First-principles data

formula  system  method  remark  result
CH3CH2CH2C on the (111) surface of rhodium  -  rev-vdW-DF2  -  net Bader charge on the adsorbate -0.19 e; work function change on adsorption (one adsorbate per 1.01 nm²) -0.64 eV; highest harmonic wavenumber of the adsorbate 3011 cm-1
coherently strained Cu on Co(0001)  2 ML  r2SCAN+rVV10  -  work function 5.00 eV; shortest distance from the first layer to substrate Co 2.53 Å; Bader charge per atom of the first layer -0.01 e; magnitude of the top layer's Hirshfeld spin moment per atom 0.01 μB; top layer's d-band centre relative to the Fermi level -2.66 eV
[Ni(C2H6O7P2)(H2O)4] species in an aqueous medium  octahedral, triplet, ligand bound by 2 phosphoryl O, protonated at alcohol O and phosphoryl O ×2; ligand, in any protonation state: 1-hydroxyethane-1,1-diphosphonate  ωB97M-V/SMD//B3LYP-D4 with no outer waters  -  lowest Wiberg bond order from Ni to the ligand's phosphoryl O 0.17; highest Wiberg bond order from Ni to the ligand's phosphoryl O 0.18; lowest Wiberg bond order from Ni to water 0.15; highest Wiberg bond order from Ni to water 0.17
4-formula-unit SrTiO3 perovskite supercell with 1 Hf substituted for Ti  (001) layer biaxially strained by +1%, P1 space group, pseudocubic a axis no longer than b  DFT-LDA  the same calculation in r2SCAN+rVV10 missed its lab check; for one orientation of the dopants; the cell is polar, so this may be a frozen ferroelectric's response; r2SCAN+rVV10 missed a lab check of how strain shifts anatase's soft mode; omits the quantum motion that keeps real SrTiO3 non-polar  soft-mode frequency along a 140 cm-1; soft-mode frequency along b 42 cm-1; soft-mode frequency along c 123 cm-1; soft-mode share of the ionic permittivity along a 0.16; soft-mode share of the ionic permittivity along b 0.17; soft-mode share of the ionic permittivity along c 0.13
a-InGaZnO4 (6.9 OH/nm²)  surface O atom (bonded to H and Ga, and to Ga of the adsorbate; donating an H bond to O; 0.2 Å below the adsorbate-free surface's top heavy atom) beside intact adsorbed GaEt3, surface coverage 0.86 nm⁻²  PBEsol ΔSCF on r2SCAN+rVV10 geometries  its lab check passed, but had no case like this; one small patch, and a learned potential made the glass; the surface is metastable, as it has a lower form  core-level O 1s binding energy (from the vacuum level of the adsorbate-free surface, calibrated to one measured line) 536.62 eV; core-level O 1s binding-energy shift (relative to the substrate's own line) 1.97 eV
H⁺ fragment ion production via e⁻ + InHBr2 → InBr2 + H⁺ + 2e⁻ in the gas phase  -  PBE0-D3(BJ)//ωB97X-D3(BJ)  not checked against measurements  thermochemical threshold energy at 0 K 16.27 eV
Zn(ads) on Ru(0001)  -  rev-vdW-DF2  -  zero-point energy change on adsorption 0.02 eV; net Bader charge on the adsorbate 0.21 e; work function change on adsorption (one adsorbate per 1.02 nm²) -0.40 eV; highest harmonic wavenumber of the adsorbate 167 cm-1
cyclo[CH(SiCl)CHCHCHCH] adsorbed on the Si-terminated (112) surface of tetragonal MoSi2  -  rev-vdW-DF2  the surface itself rearranges  net Bader charge on the adsorbate -2.29 e; work function change on adsorption (one adsorbate per 1.24 nm²) -0.12 eV; highest harmonic wavenumber of the adsorbate 2973 cm-1